Computed values

Cs12Bi3Sb (Pm-3m) | LAK (remark: doubtful: the cell and its end members may not have kept one structure) | Cs3Sb–Cs3Bi mixing energy (Fm-3m endmembers as reference): 0.893 meV/atom
Ga7InSe8, 2D form | DFT-PBEsol | ionisation energy: 5.91 eV
fcc In, (001) surface, 14.4 Å slab | DFT-r2SCAN | DOS within ~0.2 eV of E_F: 0.372 states/eV per atom
Zr3GeSi2N8 (Pm, #6) | MACE-MPA-0+D3(BJ) (machine-learned potential) | highest Γ-point phonon frequency of the simulation cell: 765.1 cm-1
Sn3HfS6Se2, 2D form | DFT-PBEsol | EA: 5.79 eV
NbTa3 (Fm-3m, #225) | PET-OMAD-S (machine-learned potential) | arithmetic mean of the Voigt and Reuss shear moduli: 22.97 GPa | Hill Young's modulus E_H: 65.93 GPa | highest Γ-point phonon frequency of the simulation cell: 183.2 cm-1 | mixing energy relative to Nb and Ta in the Im-3m structure: 3.871 meV/atom
Al4CuRu (P4/mmm, #123), neutral Ru vacancy, vs. pure elements, 24 atoms/cell | DFT (LDA) (remark: doubtful: it includes the strain energy of another functional's geometry) | defect formation energy: 2.79 eV
Pb2ZrTiO6 (Pm), neutral O vacancy (next to 2 Ti), 30-atom cell, from the pure elements | MACE-MPA-0 (machine-learned potential) (remark: doubtful: it relaxed to a cell whose proportions differ from the given one's by over 8%) | defect formation energy: 4.64 eV